Simulation summary

At the rev-vdW-DF2 level, an ordered monolayer of the phosphonic acid C10H6F17O3P (R-PO(OH)2 → RPO3H* + ½ H2, R = 1H,1H,2H,2H-perfluorodecyl) on bare Re(0001) (3.81 molecules per nm², 1 per cell) (remark: this kind of calculation missed its lab check; such changes were mostly too negative) shows a change in work function on coating of -0.50 eV.
At the rev-vdW-DF2 level, an ordered monolayer of the carboxylic acid C13H23F3O2 (R-COOH → RCOO* + ½ H2, R = 12,12,12-trifluorododecyl) on bare (110)-oriented RuAl surface (3.19 molecules/nm², 2 per cell) (remark: this kind of calculation missed its lab check; r2SCAN+rVV10's magnetism here may be an artefact; such changes were mostly too negative) shows a change in work function on coating of -0.44 eV.
At the r2SCAN+rVV10 on rev-vdW-DF2 geometries level, an ordered monolayer of the carboxylic acid C5H10O2 (R-COOH → RCOO* + H*, R = butyl, H* on a surface anion) on bare w-ZnO(10$\bar{1}$0) (2.98 molecules/nm², 1 per cell) (remark: this kind of calculation missed its lab check; such changes were mostly too negative) shows a change in work function on coating (the step in the vacuum level, with no band bending) of -0.77 eV.
At the optB88-vdW on rev-vdW-DF2 geometries level, an ordered monolayer of the sulfonic acid C6H6O3S (R-SO3H → RSO3* + ½ H2, R = phenyl) on adsorbate-free Ta(110) surface (5.21 molecules/nm², 2 per cell) (remark: this kind of calculation missed its lab check; such changes were mostly too negative; noisy by about 0.05 eV; a packing with broken molecules is lower, so the layer may not last) shows a change in work function on coating of -2.79 eV.